First-principles data

r2SCAN+D3(BJ) predicts that triclinic ZnCdAl₂I₈ (space group P1) has a calculated band gap of 2.91 eV.
DFT-PBEsol gives tetragonal GdIrSi₃ (space group I4mm) a formation energy from the elements of -0.88 eV atom⁻¹.
MACE-MPA-0 (machine-learned potential) predicts that tetragonal Hf₂InAl (space group I4̄m2) has a Hill shear modulus of 45.58 GPa, a modulus of elasticity (Hill average) of 120.0 GPa, a C11 of 149.7 GPa, a C12 of 133.1 GPa, a C13 of 57.24 GPa and a C33 of 187.0 GPa.
DFT-HSE06 gives rhombohedral titanium(III) phosphide (space group R3m) a calculated band gap of 0.00 eV.